Simulation summary

According to HSE06 (relaxed in HSE06), fluorine incorporated in place of oxygen in an amorphous oxide of In, Ga and Zn in the atomic ratio 1:2:1 (site: O, original bonds: O–Ga 1.85 Å, O–Ga 1.86 Å, O–In 2.22 Å) (remark: a learned potential made the glass; not checked against measurements; one site in one model) has a Fermi level, counted upwards from the conduction band minimum, at which the ion takes two electrons and parts into a neutral O vacancy and a distant ion (charge +1) of 0.66 eV.
According to HSE06 (relaxed in HSE06), F on O's site in amorphous InGaZnO4 of low density (5.53 g/cm³) (at an O site originally bonded to Ga at 1.86 Å, Zn at 1.94 Å, In at 2.32 Å, In at 2.40 Å) (remark: a learned potential made the glass; not checked against measurements; one site in one model) has a Fermi level, counted upwards from the conduction band minimum, at which the ion takes two electrons and parts into a neutral O vacancy and a distant ion (charge +1) of 0.36 eV.
At the HISS level, F on O's site in amorphous In-Ga oxide (In:Ga = 2:1) (at an O site originally bonded to Ga at 1.81 Å, In at 2.14 Å, In at 2.28 Å) (remark: a learned potential made the glass; not checked against measurements; one site in one model) shows a Fermi level, counted upwards from the conduction band minimum, at which the ion takes two electrons and parts into a neutral O vacancy and a distant ion (charge +1) of 0.63 eV.
According to r2SCAN meta-GGA, fluorine incorporated in place of oxygen in an amorphous oxide of In, Ga and Zn in the atomic ratio 5:1:6 (O site, defect-free cell: d(O–Zn) = 1.97, 2.33 Å, d(O–In) = 2.05, 2.12 Å) (remark: a learned potential made the glass; not checked against measurements; one site in one model; includes a lasting rearrangement of the glass) has a Fermi level, counted upwards from the conduction band minimum, at which the ion takes two electrons and parts into a neutral O vacancy and a distant ion (charge +1) of 0.65 eV.
According to r2SCAN meta-GGA, F on O's site in amorphous Ga-Zn oxide (Ga:Zn = 1:2) (at an O site originally bonded to Ga at 1.86 Å, Ga at 1.88 Å, Zn at 1.96 Å) (remark: a learned potential made the glass; not checked against measurements; one site in one model) has a Fermi level, counted upwards from the conduction band minimum, at which the ion takes two electrons and parts into a neutral O vacancy and a distant ion (charge +1) of 0.44 eV.
At the r2SCAN meta-GGA level, substitutional F on the O site in amorphous Ga-Zn-O (Ga:Zn = 1:5) (site: O, original bonds: O–Ga 1.80 Å, O–Ga 1.82 Å, O–Zn 1.96 Å) (remark: a learned potential made the glass; not checked against measurements; one site in one model; includes a lasting rearrangement of the glass) shows a Fermi level, counted upwards from the conduction band minimum, at which the ion takes two electrons and parts into a neutral O vacancy and a distant ion (charge +1) of 0.66 eV.
According to HISS, fluorine incorporated in place of oxygen in an amorphous oxide of In, Ga and Zn in the atomic ratio 1:4:1 (threefold O site in the pristine host, with Ga at 1.82 Å, Zn at 1.96 Å and In at 2.08 Å) (remark: a learned potential made the glass; not checked against measurements; one site in one model) has a Fermi level, counted upwards from the conduction band minimum, at which the ion takes two electrons and parts into a neutral O vacancy and a distant ion (charge +1) of -0.41 eV.
At the r2SCAN meta-GGA level, substitutional Cl on the O site in amorphous In-Ga-O (In:Ga = 3:1) (O site, originally CN = 4 with r(O–In) = 2.15, 2.16, 2.17, 2.21 Å) (remark: a learned potential made the glass; not checked against measurements; one site in one model; includes a lasting rearrangement of the glass) shows a Fermi level, counted upwards from the conduction band minimum, at which the ion takes two electrons and parts into a neutral O vacancy and a distant ion (charge +1) of 1.34 eV.